Simulation summary

| Compound | Symmetry | Case | Functional | Average nearest-neighbor outward relaxation at the defect site [angstrom] | Maximum atomic displacement in the host lattice [angstrom] |
|---|---|---|---|---|---|
| Ge1 Si7 Sn2 | Cm, No. 8 | neutral Ge-on-Sn antisite (Ge_{Sn}) (next to 1 Ge and 3 Si), periodic cell with 30 atoms | r²SCAN | -0.135 | 0.139 |
| TiTaNbC3 | P2/m | neutral Ti vacancy, 24-atom cell | GGA-PBE | 0.063 | 0.076 |
| O8 Si1 Sn3 | Cmmm, No. 65 | neutral O vacancy defect (v_{O}) (next to 3 Sn), periodic cell with 24 atoms | GGA-PBEsol | -0.105 | 0.185 |
| tungsten molybdenum nitride (WMoN2) | P3m1, No. 156 | neutral N vacancy defect (v_{N}) (site 2 of 4), periodic cell with 32 atoms | GGA-PBE | -0.011 | 0.074 |
| C4 Si3 Ta1 | P3m1, No. 156 | neutral Ta-on-Si antisite (Ta_{Si}) (site 1 of 3), periodic cell with 32 atoms | GGA-PBE | 0.116 | 0.125 |
| zirconium chromium nitride (Zr4CrN5) | Immm, No. 71 | neutral Zr vacancy defect (v_{Zr}) (site 1 of 2), periodic cell with 30 atoms | GGA-PBEsol | 0.084 | 0.101 |
| cobalt nickel silicide (CoNi3Si8) | Fmmm, No. 69 | neutral Ni-on-Si antisite (Ni_{Si}), periodic cell with 24 atoms | GGA-PBE | 0.144 | 0.209 |
| Si3GeO8 | P1 | neutral Ge-on-Si antisite (site 2 of 3), 24-atom cell | r²SCAN | 0.089 | 0.484 |